HSE06 gives CaPtAs (P6̄m2, #187) a N(E) within ~0.2 eV of EF of 0.347 states/eV per atom and a mean Fermi speed of 8.156 10⁵ m/s. vdW-DF gives Ru₂Ir₃Zn (P4/mmm, #123) a N(E) within ~0.2 eV of EF of 0.737 states/eV per atom. MS0 gives CuSn₄ (P4/nbm, #125) a N(E) within ~0.2 eV of EF of 0.422 states/eV per atom. PBEsol predicts that a (112̄0)-oriented Nb₂CN surface (P6̄m2, #187) (7.5 Å film) has a N(E) within ~0.2 eV of EF of 0.729 states/eV per atom. PBEsol gives a (110)-oriented MnNi₂Ga₃ surface (P4/mmm, #123) (7.7 Å film) (remark: doubtful) a N(E) within ~0.2 eV of EF of 0.468 states/eV per atom. r²SCAN gives a (110) slab of Sr₂Au₂Bi (about 14 Å thick (on the ordered crystal's own axes), with La for the outermost Sr) a N(E) within ~0.2 eV of EF of 0.420 states/eV per atom. HSE06 predicts that a (110)-oriented CaZn surface (Pm3̄m, #221) (15.3 Å film) has a N(E) within ~0.2 eV of EF of 0.632 states/eV per atom. HSE06 gives a (101̄0)-oriented MnCoGe surface (P6̄2m, #189) (21.0 Å film) a N(E) within ~0.2 eV of EF of 0.161 states/eV per atom, a spin polarization ratio near the Fermi energy of 64.95 % and a highest spin moment of any atom of 4.019 Bohr magnetons. PBEsol gives a (100) slab of Co₃PtPd₂ (about 11 Å thick (on the ordered crystal's own axes), with Ir for the outermost Pd) a N(E) within ~0.2 eV of EF of 1.236 states/eV per atom, a spin polarization ratio near the Fermi energy of -53.39 % and a highest spin moment of any atom of 1.998 Bohr magnetons. PBEsol gives the (100) surface of ThFe2Si2 (I4/mmm) (6.0 Å film) a N(E) within ~0.2 eV of EF of 1.113 states/eV per atom, a spin polarization ratio near the Fermi energy of -23.34 % and a highest spin moment of any atom of 0.938 Bohr magnetons. r2SCAN+SOC predicts that a (101̄0)-oriented Sc₃Pt₃CuGe₂ surface (P6̄2m, #189) (17.0 Å film) has a N(E) within ~0.2 eV of EF of 0.529 states/eV per atom. HISS predicts that a (100)-oriented Ba₂Pt₂In surface (C2/c, #15) (10.1 Å film) has a N(E) within ~0.2 eV of EF of 0.458 states/eV per atom. PBEsol predicts that the (001) surface of Mn4GeS8 (F-43m) (13.9 Å film) has a N(E) within ~0.2 eV of EF of 0.415 states/eV per atom, a spin polarization ratio near the Fermi energy of 53.20 % and a highest spin moment of any atom of 1.396 Bohr magnetons. PBEsol predicts that a (101̄0)-oriented SrPd₂Ga surface (P6₃/mmc, #194) (11.3 Å film) has a N(E) within ~0.2 eV of EF of 0.527 states/eV per atom. r²SCAN predicts that Rh₄Co (R3̄m, #166) has a N(E) within ~0.2 eV of EF of 1.229 states/eV per atom, a spin polarization ratio near the Fermi energy of -12.53 % and a highest spin moment of any atom of 2.152 Bohr magnetons. r²SCAN gives a (100)-oriented Au₂SnBi surface (Pmmn, #59) (6.6 Å film) a N(E) within ~0.2 eV of EF of 0.505 states/eV per atom. r2SCAN+D3(BJ)-ATM predicts that the (100) surface of BaRu2O6 (Pbam) (12.0 Å film) has a N(E) within ~0.2 eV of EF of 0.552 states/eV per atom. r2SCAN+D4+SOC gives UB₂ (P6/mmm, #191) a N(E) within ~0.2 eV of EF of 0.925 states/eV per atom and a mean Fermi speed of 2.377 10⁵ m/s. HSE06 gives a (100)-oriented RbAgInCl₆ surface (C2, #5) (10.4 Å film) a N(E) within ~0.2 eV of EF of 0.415 states/eV per atom. r2SCAN+SOC predicts that a (0001)-oriented ZrZn₃ surface (P6₃/mmc, #194) (8.6 Å film) has a N(E) within ~0.2 eV of EF of 0.471 states/eV per atom. PBEsol predicts that a (100)-oriented MnCoSn₄ surface (I422, #97) (9.6 Å film) has a N(E) within ~0.2 eV of EF of 0.712 states/eV per atom, a spin polarization ratio near the Fermi energy of -14.10 % and a highest spin moment of any atom of 3.115 Bohr magnetons. PBEsol gives SnTe (P63/mmc) a N(E) within ~0.2 eV of EF of 0.198 states/eV per atom and a mean Fermi speed of 6.653 10⁵ m/s. r²SCAN predicts that the (100) surface of SrAg4Ge2 (Cmmm) (11.0 Å film) (remark: doubtful) has a N(E) within ~0.2 eV of EF of 0.347 states/eV per atom. r²SCAN predicts that the (100) surface of MgLa2 (Cmcm) (7.6 Å film) has a N(E) within ~0.2 eV of EF of 1.114 states/eV per atom. r2SCAN+SOC predicts that CsK₂Au₂ (Cmc2₁, #36) has a N(E) within ~0.2 eV of EF of 0.514 states/eV per atom. LDA predicts that a (100) film of Sc2AlN3 (about 11 Å thick ({211} on the underlying cubic axes), with Y for the outermost Sc) has a N(E) within ~0.2 eV of EF of 0.290 states/eV per atom. HSE06 predicts that a (100)-oriented LaCu₂GaSn surface (P4/nmm, #129) (4.4 Å film) has a N(E) within ~0.2 eV of EF of 0.630 states/eV per atom. PBEsol gives the (110) surface of Ba2SrZn (P4mm) (5.7 Å film) a N(E) within ~0.2 eV of EF of 1.290 states/eV per atom. rMS-RPBEl gives a (112̄0)-oriented La₂Pt₃PdSn₂ surface (P3m1, #156) (11.5 Å film) a N(E) within ~0.2 eV of EF of 0.667 states/eV per atom. r2SCAN+rVV10 gives a (100)-oriented MnP-type RhAs surface (14.1 Å film) a N(E) within ~0.2 eV of EF of 0.537 states/eV per atom. r²SCAN gives a (110)-oriented YAg₂Al₂ surface (P4/nmm, #129) (6.4 Å film) (remark: doubtful) a N(E) within ~0.2 eV of EF of 0.634 states/eV per atom. v2-sregTM predicts that a (100)-oriented Ti₂MoAl₃ surface (Cmmm, #65) (8.1 Å film) has a N(E) within ~0.2 eV of EF of 0.594 states/eV per atom.